Relaxed structures from a DFT study of Co substituting for Al at the coincidence interface of Al-terminated θ-CuAl2(001) with TiN(001)

They can include metastable forms and reference structures, such as a clean host or a free molecule. Learned potentials proposed many of the starting structures, and made any amorphous part.

A periodic cell (Al47CoCu24N32Ti32), relaxed in r2SCAN with the first 28 atoms held:
136
Lattice="6.0007 6.0007 0 -6.0007 6.0007 0 0 0 23.5933" pbc="T T T"
N 0.002 0.001 19.098
Ti 1.493 1.511 19.114
N -2.999 3.001 19.098
N 0.002 3.002 19.076
N 3.002 3.002 19.098
Ti -4.49 4.511 19.114
Ti -1.49 4.492 19.114
Ti 1.511 4.511 19.114
N -2.999 6.002 19.076
N 0.002 6.002 19.098
N 3.002 6.002 19.076
Ti -1.508 7.493 19.114
Ti 1.493 7.511 19.114
Ti 4.493 7.493 19.114
N 0.002 9.002 19.076
Ti -1.49 10.494 19.114
Cu 0.002 0.001 21.013
Cu -2.999 3.001 21.013
Cu 3.002 3.002 21.013
Cu 0.002 6.002 21.013
Al 0.997 2.007 22.212
Al -0.994 3.996 22.212
Al -3.994 5.007 22.212
Al 2.007 5.007 22.212
Al -2.004 6.997 22.212
Al 3.997 6.997 22.212
Al 0.997 8.007 22.212
Al -0.994 9.998 22.212
Al -0.96 2.041 1.037
Al 0.959 3.964 1.035
Al -2.048 5.047 1.023
Al 3.957 5.045 1.03
Al -3.965 6.967 1.039
Al 2.037 6.966 1.033
Al -0.959 8.045 1.034
Al 0.956 9.965 1.033
Cu -3.003 3.006 2.242
Cu -0.007 6.003 2.24
Cu 3.002 3.006 2.26
Cu 5.994 5.999 2.258
Al 0.963 2.032 3.444
Al -0.965 3.966 3.432
Al -3.971 5.037 3.447
Al 2.03 5.041 3.441
Al -2.042 6.966 3.444
Al 3.954 6.967 3.438
Al 0.958 8.038 3.433
Al -0.967 9.97 3.449
Cu 2.999 3.005 4.677
Cu -0.011 6.009 4.651
Cu 5.988 5.999 4.678
Cu 2.988 9.007 4.651
Al -0.96 2.064 5.834
Al 0.929 3.955 5.831
Al -2.05 5.043 5.863
Al 3.969 5.024 5.914
Al -3.974 6.968 5.872
Al 2.031 6.965 5.852
Al -0.968 8.045 5.879
Al 0.945 9.962 5.876
Cu -3.017 3.018 7.085
Cu -5.996 5.998 7.097
Cu -0.025 6.01 7.086
Cu -3.007 8.99 7.096
Al 2.007 5.043 8.115
Al 3.947 6.983 8.113
Al 0.869 8.122 8.172
Al 0.905 2.085 8.255
Al -0.982 3.974 8.262
Al -3.951 5.05 8.251
Al -2.056 6.945 8.252
Al -1.066 10.056 8.485
Cu -0.011 0.073 9.565
Cu 2.915 3 9.564
Cu 0.03 6.014 9.62
Cu 2.974 8.96 9.617
Al -1.957 4.946 10.615
Al -4.126 7.115 10.674
Al -1.255 7.908 10.725
Al 1.082 10.245 10.723
Al 1.93 4.793 10.761
Al 4.197 7.059 10.76
Al 1.496 7.493 10.868
Co -1.461 10.449 11.028
N -1.512 4.505 12.61
N 1.492 4.494 12.677
N -4.501 7.493 12.656
N -1.497 7.507 12.734
N 4.499 7.5 12.676
N 1.485 10.49 12.733
Ti -2.971 3.028 12.798
Ti -0.004 2.996 12.839
Ti 3 3.007 12.769
Ti -0.037 5.964 12.799
Ti 5.986 5.992 12.769
N 1.497 7.497 12.822
Ti -3.01 6.001 12.873
Ti 3.008 5.985 12.901
Ti -0.014 9.008 12.887
N -1.503 10.497 12.88
N -0.004 2.999 14.826
Ti -1.521 4.513 14.831
N 0 0.001 14.873
N 2.995 2.996 14.872
Ti 1.508 4.507 14.86
N -3.004 5.999 14.906
N -0.003 5.998 14.875
N 2.997 6 14.924
Ti -4.491 7.485 14.857
Ti -1.499 7.507 14.877
Ti 1.488 7.508 14.887
Ti 4.488 7.489 14.861
N -0.003 8.998 14.916
N 2.998 9 14.875
Ti -1.497 10.493 14.912
Ti 1.49 10.495 14.876
Ti 0.004 0.018 17.02
N -1.501 1.5 17.031
N 1.497 1.503 17.024
Ti -2.985 3.003 17.004
Ti 0.001 2.999 16.974
Ti 2.983 2.995 17.02
N -4.499 4.504 17.038
N -1.498 4.498 17.022
N 1.5 4.5 17.032
Ti -3.002 6.001 16.991
Ti -0.004 5.985 17.004
Ti 2.999 6.003 17.006
N -1.504 7.499 17.039
N 1.497 7.502 17.04
Ti 0.002 8.998 17.011
N -1.5 10.5 17.038
Cu 0 0.004 23.434
Cu -3.001 3.003 23.428
Cu 3 3.002 23.435
Cu -0.001 6.003 23.427

A periodic cell (Al47CoCu24N32Ti32, net moment 0.8 μB), relaxed in r2SCAN with the first 28 atoms held:
136
Lattice="6.0007 6.0007 0 -6.0007 6.0007 0 0 0 23.5933" pbc="T T T"
N 0.002 0.001 19.098
Ti 1.493 1.511 19.114
N -2.999 3.001 19.098
N 0.002 3.002 19.076
N 3.002 3.002 19.098
Ti -4.49 4.511 19.114
Ti -1.49 4.492 19.114
Ti 1.511 4.511 19.114
N -2.999 6.002 19.076
N 0.002 6.002 19.098
N 3.002 6.002 19.076
Ti -1.508 7.493 19.114
Ti 1.493 7.511 19.114
Ti 4.493 7.493 19.114
N 0.002 9.002 19.076
Ti -1.49 10.494 19.114
Cu 0.002 0.001 21.013
Cu -2.999 3.001 21.013
Cu 3.002 3.002 21.013
Cu 0.002 6.002 21.013
Al 0.997 2.007 22.212
Al -0.994 3.996 22.212
Al -3.994 5.007 22.212
Al 2.007 5.007 22.212
Al -2.004 6.997 22.212
Al 3.997 6.997 22.212
Al 0.997 8.007 22.212
Al -0.994 9.998 22.212
Al -0.96 2.045 1.028
Al 0.953 3.961 1.023
Al -2.044 5.044 1.026
Al 3.956 5.046 1.023
Al -3.963 6.966 1.022
Al 2.038 6.965 1.03
Al -0.959 8.042 1.023
Al 0.954 9.96 1.023
Cu -3.003 3.004 2.241
Cu 2.997 3.007 2.233
Cu -0.004 6.001 2.239
Cu 5.994 6.003 2.232
Al 0.954 2.04 3.413
Al -0.976 3.975 3.438
Al -3.973 5.036 3.428
Al 2.027 5.044 3.438
Al -2.041 6.971 3.423
Al 3.954 6.971 3.434
Al 0.956 8.038 3.433
Al -0.97 9.971 3.432
Cu -0.011 0.013 4.634
Cu 2.982 3.005 4.634
Cu -0.009 6.011 4.656
Cu 2.985 9.003 4.655
Al -0.974 2.059 5.844
Al 0.932 3.968 5.841
Al -2.048 5.039 5.846
Al 3.966 5.026 5.846
Al -3.97 6.964 5.818
Al -0.97 8.075 5.833
Al 0.916 9.965 5.832
Al 2.027 6.968 5.863
Cu 2.975 3.016 7.053
Cu -0.012 6.042 7.09
Cu 5.975 6.018 7.053
Cu 2.951 9.006 7.089
Al -4.003 5.082 8.129
Al -2.094 6.991 8.127
Al 0.941 2.048 8.168
Al -0.962 3.954 8.176
Al 2.023 5.054 8.166
Al 3.937 6.969 8.167
Al 0.807 8.185 8.221
Al -1.107 10.099 8.42
Cu -0.011 0.031 9.588
Cu 2.958 3.001 9.586
Cu -3.035 3.075 9.568
Cu -0.088 6.023 9.569
Co 3.472 5.519 10.042
Al 1.752 7.237 10.674
Al 1.476 1.515 10.82
Al -1.442 1.584 10.8
Al 1.407 4.432 10.802
Al -1.526 4.514 10.817
Al -4.41 4.649 10.768
Al -1.659 7.401 10.767
N -1.501 7.509 12.708
N 1.5 7.494 12.663
N 1.485 10.494 12.709
N 1.49 1.503 12.777
Ti 3.066 3.065 12.819
N -1.511 4.504 12.765
N 1.49 4.502 12.766
Ti 3.051 5.942 12.799
Ti 5.928 5.931 12.82
Ti 0.015 6.043 12.833
N 4.491 7.504 12.764
Ti 2.951 8.977 12.833
N -1.493 10.488 12.787
Ti 0.008 2.986 12.859
Ti -3.027 6.021 12.861
Ti -0.047 9.04 12.869
N -0.003 0.001 14.885
Ti -1.502 1.514 14.872
Ti 1.489 1.508 14.878
N -0.006 3.002 14.9
N 2.995 2.999 14.885
Ti -4.488 4.509 14.857
Ti -1.499 4.494 14.867
Ti 1.482 4.498 14.874
Ti 4.483 4.511 14.928
N -3.005 6.001 14.903
N -0.002 6 14.889
N 2.997 5.998 14.88
Ti -1.513 7.484 14.858
Ti 1.513 7.482 14.852
N -0.001 8.998 14.864
N 2.997 9 14.889
N 1.497 1.503 17.038
Ti 0.002 2.998 17
N -4.5 4.502 17.031
N -1.5 4.5 17.035
N 1.502 4.505 17.037
Ti -3.003 6.003 17
Ti 0 6.01 17.005
Ti 3.001 6.001 17
N -1.502 7.5 17.031
N 1.498 7.503 17.028
N 4.496 7.498 17.037
Ti -2.991 9.002 17.01
Ti 0.001 9 16.993
Ti 2.99 9 17.004
Ti -0.002 11.991 17.009
N -1.499 10.5 17.053
Cu -0.002 0.002 23.424
Cu -3 3.003 23.428
Cu 3 3.004 23.425
Cu 0 6.002 23.426

A periodic cell (Al47CoCu24N32Ti32), relaxed in r2SCAN with the first 28 atoms held:
136
Lattice="6.0007 6.0007 0 -6.0007 6.0007 0 0 0 23.5933" pbc="T T T"
N 0.002 0.001 19.098
Ti 1.493 1.511 19.114
N -2.999 3.001 19.098
N 0.002 3.002 19.076
N 3.002 3.002 19.098
Ti -4.49 4.511 19.114
Ti -1.49 4.492 19.114
Ti 1.511 4.511 19.114
N -2.999 6.002 19.076
N 0.002 6.002 19.098
N 3.002 6.002 19.076
Ti -1.508 7.493 19.114
Ti 1.493 7.511 19.114
Ti 4.493 7.493 19.114
N 0.002 9.002 19.076
Ti -1.49 10.494 19.114
Cu 0.002 0.001 21.013
Cu -2.999 3.001 21.013
Cu 3.002 3.002 21.013
Cu 0.002 6.002 21.013
Al 0.997 2.007 22.212
Al -0.994 3.996 22.212
Al -3.994 5.007 22.212
Al 2.007 5.007 22.212
Al -2.004 6.997 22.212
Al 3.997 6.997 22.212
Al 0.997 8.007 22.212
Al -0.994 9.998 22.212
Al -0.94 2.059 1.003
Al 0.971 3.973 1.01
Al -2.032 5.056 1.004
Al 3.971 5.059 1.007
Al -3.943 6.973 1.01
Al 2.059 6.972 1.009
Al -0.941 8.058 1.007
Al 0.972 9.975 1.022
Cu 0.019 0.025 2.215
Cu -2.976 3.02 2.212
Cu 0.018 6.024 2.211
Cu -2.974 9.019 2.212
Al 0.993 2.061 3.401
Al -0.937 3.994 3.398
Al -3.937 5.064 3.403
Al 2.067 5.066 3.389
Al -2.015 6.985 3.414
Al 3.994 6.996 3.412
Al 1.002 8.058 3.412
Al -0.94 10.007 3.406
Cu 0.041 0.042 4.617
Cu -2.961 3.042 4.614
Cu 3.03 3.039 4.606
Cu 0.038 6.026 4.606
Al -0.915 2.083 5.808
Al 0.997 3.994 5.809
Al -1.992 5.091 5.808
Al 4.007 5.088 5.796
Al -3.907 7.012 5.806
Al 2.111 6.984 5.784
Al -0.903 8.101 5.77
Al 0.996 10.011 5.814
Cu -2.939 3.068 7.037
Cu 3.037 3.067 7.027
Cu 0.065 6.031 7.023
Cu -5.934 6.058 7.043
Al 1.006 8.097 8.024
Al -3.814 5.207 8.142
Al 1.023 2.098 8.158
Al -0.894 3.997 8.157
Al 2.1 5.088 8.189
Al 3.985 6.982 8.152
Al -1.844 7.179 8.186
Al -0.986 10.096 8.177
Cu 0.017 0.042 9.541
Cu -3.011 3.055 9.529
Cu -0.01 6.035 9.569
Cu -2.929 9.05 9.598
Co -0.096 8.811 9.908
Al -1.463 1.576 10.764
Al 1.398 4.416 10.765
Al -1.572 4.562 10.793
Al 1.591 7.424 10.815
Al -4.451 7.465 10.793
Al 1.409 10.464 10.769
Al -1.63 7.391 10.879
N 1.496 4.499 12.734
N 4.492 7.494 12.73
Ti -0.072 9.031 12.748
N 1.479 10.486 12.733
N 1.479 1.493 12.759
Ti 0 2.983 12.846
Ti 3.041 3.069 12.838
N -1.517 4.491 12.762
N 4.484 4.499 12.801
Ti 5.924 5.938 12.834
N -1.517 7.486 12.805
N 1.489 7.493 12.773
Ti 3.041 5.949 12.853
Ti -3.044 6 12.861
Ti 0.01 5.984 12.874
Ti 2.99 8.986 12.866
Ti 1.494 1.494 14.875
N -0.007 2.997 14.897
N 2.99 2.996 14.892
Ti -1.514 4.502 14.878
Ti 1.485 4.495 14.87
N -3.012 5.994 14.903
N -0.006 5.995 14.905
N 2.99 6 14.882
N 5.993 5.996 14.887
Ti -1.504 7.495 14.887
Ti 1.474 7.509 14.875
Ti 4.496 7.504 14.865
N -0.009 8.992 14.87
N 2.991 8.995 14.9
Ti -1.495 10.479 14.936
Ti 1.487 10.487 14.869
N 1.495 1.501 17.037
Ti 0.002 2.991 17.006
Ti 2.995 3.002 17.011
N -1.502 4.497 17.038
N 1.499 4.501 17.038
Ti -3.011 6.002 17.004
Ti 0 5.996 17.007
Ti 3.005 5.997 17.004
Ti 5.996 6.001 17.007
N -1.505 7.499 17.044
N 1.496 7.503 17.038
N 4.496 7.498 17.036
Ti -0.005 9.006 17.009
Ti 2.999 8.996 17.004
N 1.497 10.5 17.038
N 4.499 4.499 17.057
Cu -2.996 3.008 23.415
Cu 3.007 3.009 23.414
Cu -5.993 6.007 23.416
Cu 0.007 6.009 23.414

A slab (Al47CoCu24N32Ti32, net moment 1.3 μB), relaxed in r2SCAN with the first 28 atoms held:
136
Lattice="6.0007 6.0007 0 -6.0007 6.0007 0 0 0 34.26" pbc="T T F"
N 0.001 3.001 12.831
N -2.999 6.002 12.831
N 3.002 6.001 12.831
N 0.001 9.002 12.831
N 0.001 0.001 12.852
Ti 1.492 1.51 12.868
N -2.999 3.001 12.852
N 3.002 3.001 12.852
Ti -4.491 4.51 12.868
Ti -1.49 4.492 12.868
Ti 1.51 4.51 12.868
N 0.001 6.001 12.852
Ti -1.508 7.493 12.868
Ti 1.492 7.511 12.868
Ti 4.493 7.492 12.868
Ti -1.49 10.493 12.868
Cu 0.001 0.001 14.768
Cu -2.999 3.001 14.768
Cu 3.002 3.001 14.768
Cu 0.001 6.001 14.768
Al 0.996 2.006 15.966
Al -0.994 3.996 15.966
Al -3.994 5.006 15.966
Al 2.007 5.006 15.966
Al -2.004 6.997 15.966
Al 3.997 6.996 15.966
Al 0.996 8.007 15.966
Al -0.994 9.997 15.966
N -1.499 1.501 6.492
N 1.501 1.501 6.493
N -4.499 4.501 6.492
N -1.499 4.501 6.493
N 1.501 4.501 6.492
N 4.502 4.501 6.493
N -1.499 7.502 6.492
N 1.501 7.502 6.493
Ti 0.001 0.001 6.655
Ti -2.999 3.001 6.655
Ti 0.001 3.001 6.654
Ti 3.002 3.001 6.655
Ti -2.999 6.001 6.654
Ti 0.001 6.002 6.655
Ti 3.001 6.001 6.654
Ti 0.001 9.002 6.654
N 0.001 0.001 8.642
N -2.999 3.001 8.642
N 0.001 3.001 8.63
N 3.002 3.001 8.642
N -2.999 6.001 8.631
N 0.001 6.002 8.642
N 3.001 6.002 8.63
N 0.001 9.002 8.63
Ti -1.499 1.5 8.662
Ti 1.501 1.502 8.662
Ti -4.499 4.502 8.662
Ti -1.499 4.501 8.661
Ti 1.502 4.502 8.662
Ti -1.499 7.5 8.662
Ti 1.501 7.502 8.662
Ti -1.499 10.501 8.662
Ti 0.001 3.001 10.744
Ti -2.999 6.002 10.744
Ti 3.002 6.001 10.744
Ti 0.001 9.002 10.744
Ti 0.001 0 10.752
N 1.5 1.502 10.803
Ti -2.999 3.001 10.752
Ti 3.002 3.001 10.752
N -4.498 4.503 10.803
N -1.497 4.499 10.802
N 1.503 4.503 10.803
Ti 0.001 6.002 10.752
N -1.501 7.5 10.803
N 1.5 7.503 10.802
N 4.5 7.5 10.803
N -1.497 10.5 10.802
Cu 0.001 0 17.171
Cu -2.997 3.001 17.177
Cu 3 3.001 17.17
Cu 0.002 6.002 17.176
Al 3.953 5.047 18.343
Al -0.955 2.047 18.357
Al 0.951 3.959 18.356
Al -2.045 5.046 18.354
Al -3.956 6.958 18.354
Al 2.044 6.962 18.356
Al -0.953 8.047 18.355
Al 0.953 9.957 18.354
Cu -3.003 3.005 19.572
Cu 2.995 3.008 19.557
Cu -0.003 6.003 19.569
Cu 5.992 6.007 19.558
Al 0.967 2.031 20.735
Al -3.971 5.051 20.744
Al -2.052 6.968 20.741
Al 0.954 8.046 20.743
Al -0.968 9.969 20.727
Al -0.966 3.966 20.757
Al 2.031 5.046 20.75
Al 3.954 6.973 20.754
Cu 2.993 3.009 21.935
Cu 5.989 6.005 21.938
Cu -3.002 3.017 21.954
Cu -0.017 6.003 21.951
Al -2.098 5.097 23.147
Al 3.931 5.068 23.114
Al 2.01 6.992 23.147
Al -0.984 8.064 23.127
Al 0.937 9.985 23.13
Al -0.958 2.056 23.169
Al 0.941 3.956 23.16
Al -4.057 7.052 23.235
Cu -3.039 3.05 24.345
Cu 2.989 3.065 24.327
Cu -0.05 6.035 24.338
Cu 5.932 6.007 24.331
Co 0.826 2.17 25.396
Al -0.912 3.91 25.506
Al -4.011 5.119 25.473
Al 1.993 5.071 25.489
Al -2.118 7.01 25.465
Al 3.938 7.018 25.503
Al 0.931 8.068 25.495
Al -0.962 9.962 25.497
Cu -3 3.054 26.81
Cu 3.027 3.082 26.751
Cu -0.056 6 26.794
Cu 5.924 5.975 26.759
Al -4.109 7.119 27.545
Al -0.865 2.086 27.676
Al 0.933 3.889 27.677
Al -2.236 5.24 27.674
Al 3.832 5.17 27.721
Al -0.953 8.078 27.734
Al 0.9 9.927 27.726
Al 1.987 7.005 27.777

A slab (Al47CoCu24N32Ti32, net moment 1.5 μB), relaxed in r2SCAN with the first 28 atoms held:
136
Lattice="6.0007 6.0007 0 -6.0007 6.0007 0 0 0 34.26" pbc="T T F"
N 0.001 3.001 12.831
N -2.999 6.002 12.831
N 3.002 6.001 12.831
N 0.001 9.002 12.831
N 0.001 0.001 12.852
Ti 1.492 1.51 12.868
N -2.999 3.001 12.852
N 3.002 3.001 12.852
Ti -4.491 4.51 12.868
Ti -1.49 4.492 12.868
Ti 1.51 4.51 12.868
N 0.001 6.001 12.852
Ti -1.508 7.493 12.868
Ti 1.492 7.511 12.868
Ti 4.493 7.492 12.868
Ti -1.49 10.493 12.868
Cu 0.001 0.001 14.768
Cu -2.999 3.001 14.768
Cu 3.002 3.001 14.768
Cu 0.001 6.001 14.768
Al 0.996 2.006 15.966
Al -0.994 3.996 15.966
Al -3.994 5.006 15.966
Al 2.007 5.006 15.966
Al -2.004 6.997 15.966
Al 3.997 6.996 15.966
Al 0.996 8.007 15.966
Al -0.994 9.997 15.966
N -1.499 1.501 6.492
N 1.501 1.501 6.493
N -4.499 4.501 6.492
N -1.499 4.501 6.493
N 1.502 4.501 6.492
N 4.502 4.501 6.493
N -1.499 7.502 6.492
N 1.501 7.502 6.493
Ti 0.002 0.001 6.655
Ti -2.999 3.001 6.655
Ti 0.001 3.001 6.654
Ti 3.002 3.001 6.655
Ti -2.999 6.001 6.654
Ti 0.001 6.001 6.655
Ti 3.002 6.002 6.654
Ti 0.002 9.002 6.654
N 0.001 0.001 8.642
N -2.999 3.001 8.643
N 0.001 3.001 8.63
N 3.002 3.001 8.643
N -2.999 6.001 8.63
N 0.001 6.001 8.643
N 3.002 6.001 8.63
N 0.002 9.002 8.63
Ti -1.499 1.5 8.662
Ti 1.501 1.502 8.662
Ti -4.499 4.502 8.662
Ti -1.499 4.5 8.661
Ti 1.502 4.502 8.662
Ti -1.499 7.501 8.662
Ti 1.502 7.502 8.661
Ti -1.499 10.501 8.662
Ti 0.001 3.001 10.744
Ti -2.999 6.001 10.744
Ti 3.002 6.002 10.745
Ti 0.002 9.002 10.744
N -1.5 1.499 10.803
N 1.5 1.503 10.803
Ti -2.999 3.001 10.753
Ti 3.002 3.001 10.751
N -4.498 4.503 10.802
N -1.497 4.5 10.802
N 1.503 4.503 10.803
Ti -5.999 6.001 10.751
Ti 0.001 6.002 10.752
N -1.5 7.5 10.803
N 1.5 7.503 10.802
N -1.497 10.5 10.803
Cu 0.001 0.001 17.173
Cu -2.999 3.001 17.169
Cu 3.002 3.003 17.18
Cu 0.002 6 17.176
Al -2.046 5.047 18.348
Al 0.952 9.957 18.347
Al -0.951 2.047 18.354
Al 0.955 3.957 18.363
Al 3.957 5.044 18.359
Al -3.956 6.961 18.358
Al 2.04 6.961 18.352
Al -0.951 8.049 18.358
Cu -3 3.003 19.556
Cu -0.004 6.004 19.57
Cu 5.997 6.003 19.567
Cu -2.997 9.002 19.581
Al 0.96 2.043 20.748
Al -0.959 3.966 20.738
Al -3.967 5.043 20.728
Al 3.957 6.964 20.732
Al 0.956 8.04 20.739
Al 2.03 5.037 20.757
Al -2.041 6.965 20.758
Al -0.96 9.963 20.76
Cu 2.994 9.006 21.928
Cu -0.006 0.009 21.95
Cu 2.993 3.005 21.973
Cu -0.004 6.005 21.962
Al -0.956 2.058 23.129
Al -2.047 5.058 23.128
Al 2.041 6.943 23.137
Al 0.923 9.962 23.119
Al 0.964 3.976 23.177
Al 3.963 5.02 23.172
Al -3.972 6.974 23.152
Al -0.986 8.048 23.174
Cu 5.978 6.005 24.344
Cu 2.966 9.012 24.29
Cu 2.975 3 24.395
Cu -0.008 6.013 24.371
Al 3.915 6.953 25.441
Al 0.941 2.026 25.522
Al -0.974 3.925 25.473
Al -3.974 5.094 25.471
Al -2.054 6.98 25.539
Al 0.848 8.133 25.451
Al 2.004 5.026 25.587
Al -1.104 10.077 25.703
Cu 2.943 9.054 26.678
Cu 0.009 0.034 26.823
Cu -0.023 5.956 26.843
Cu 2.939 3.033 26.931
Co 3.587 5.511 27.397
Al 0.643 3.661 27.756
Al -2.038 4.954 27.808
Al -3.856 6.85 27.763
Al 1.904 7.145 27.833
Al -0.894 8.093 27.773
Al 0.945 9.97 27.754
Al -1.322 1.789 27.944

A slab (Al47CoCu24N32Ti32, net moment 2.4 μB), relaxed in r2SCAN with the first 28 atoms held:
136
Lattice="6.0007 6.0007 0 -6.0007 6.0007 0 0 0 34.26" pbc="T T F"
N 0.001 3.001 12.831
N -2.999 6.002 12.831
N 3.002 6.001 12.831
N 0.001 9.002 12.831
N 0.001 0.001 12.852
Ti 1.492 1.51 12.868
N -2.999 3.001 12.852
N 3.002 3.001 12.852
Ti -4.491 4.51 12.868
Ti -1.49 4.492 12.868
Ti 1.51 4.51 12.868
N 0.001 6.001 12.852
Ti -1.508 7.493 12.868
Ti 1.492 7.511 12.868
Ti 4.493 7.492 12.868
Ti -1.49 10.493 12.868
Cu 0.001 0.001 14.768
Cu -2.999 3.001 14.768
Cu 3.002 3.001 14.768
Cu 0.001 6.001 14.768
Al 0.996 2.006 15.966
Al -0.994 3.996 15.966
Al -3.994 5.006 15.966
Al 2.007 5.006 15.966
Al -2.004 6.997 15.966
Al 3.997 6.996 15.966
Al 0.996 8.007 15.966
Al -0.994 9.997 15.966
Co 1.374 4.546 4.722
N -1.497 1.501 6.484
N -4.5 4.502 6.498
N -1.522 4.5 6.524
N -4.499 7.487 6.515
N -1.497 7.501 6.485
N 1.503 7.522 6.521
N -1.488 10.502 6.511
Ti -0.04 2.956 6.609
N 1.51 4.499 6.552
Ti -0.036 6.043 6.599
Ti 3.046 6.046 6.62
Ti -2.957 8.959 6.621
Ti -3.018 3.02 6.662
Ti -5.984 5.985 6.66
Ti -3.018 5.984 6.66
Ti 0.018 9.021 6.659
N -3.001 3.003 8.647
N 0.001 3 8.619
Ti 1.498 4.504 8.613
N -5.999 6.001 8.644
N -3 6.001 8.634
N 0.001 6.002 8.631
N 3.003 6.003 8.622
N -2.999 9.001 8.635
N 0.002 9.003 8.633
Ti -1.501 1.505 8.666
Ti 1.5 1.529 8.665
Ti -4.497 4.501 8.677
Ti -1.465 4.504 8.658
Ti 4.477 4.501 8.665
Ti -1.497 7.497 8.662
Ti 1.497 7.472 8.661
Ti -0.004 2.995 10.749
Ti -3.003 5.999 10.745
Ti 3.008 6.005 10.747
Ti 0.004 9.007 10.744
N 1.5 1.502 10.803
Ti -3.003 3.006 10.756
N -4.498 4.503 10.809
N -1.498 4.5 10.801
N 1.503 4.503 10.793
Ti -5.996 5.997 10.751
Ti -0.004 6.007 10.762
N -1.5 7.5 10.8
N 1.5 7.504 10.802
N 4.5 7.5 10.8
Ti -2.994 8.998 10.757
N -1.497 10.501 10.803
Cu 0.001 0 17.173
Cu -2.999 3 17.176
Cu 3.002 3.001 17.173
Cu 0.002 6.001 17.177
Al -0.952 2.045 18.357
Al 0.954 3.954 18.357
Al -2.046 5.044 18.355
Al 3.961 5.039 18.357
Al -3.956 6.958 18.356
Al 2.043 6.959 18.36
Al -0.951 8.045 18.356
Al 0.953 9.956 18.356
Cu -2.999 3.001 19.568
Cu -5.999 6 19.566
Cu -0.001 5.999 19.569
Cu -2.999 8.998 19.568
Al 0.967 2.032 20.747
Al -0.955 3.957 20.748
Al -3.963 5.034 20.745
Al 2.035 5.035 20.744
Al -2.037 6.961 20.747
Al 3.964 6.962 20.74
Al -0.953 9.957 20.739
Al 0.963 8.036 20.76
Cu -2.995 3 21.955
Cu -0.003 5.995 21.958
Cu -2.996 8.999 21.954
Cu 0.002 11.996 21.952
Al -0.957 2.035 23.141
Al 0.966 3.959 23.145
Al 3.969 5.03 23.147
Al -2.035 5.034 23.166
Al -3.955 6.954 23.153
Al 2.044 6.954 23.154
Al -0.947 8.043 23.156
Al 0.956 9.944 23.151
Cu 0.003 11.987 24.346
Cu 0.017 5.994 24.362
Cu -2.988 8.996 24.35
Cu 3.005 8.985 24.356
Al 0.939 2.053 25.5
Al -0.956 3.953 25.532
Al -3.949 5.041 25.504
Al 2.077 5.036 25.49
Al -2.04 6.949 25.507
Al 3.965 6.923 25.48
Al 0.937 8.063 25.529
Al -1.012 10.008 25.619
Cu 0.013 0.027 26.788
Cu 2.965 2.982 26.792
Cu 0.021 6.021 26.832
Cu 2.976 8.991 26.821
Al 2.285 6.731 27.663
Al -0.946 2.066 27.775
Al 0.905 3.91 27.762
Al -2.067 5.071 27.782
Al -3.933 6.924 27.785
Al -0.942 8.1 27.762
Al 0.896 9.939 27.757
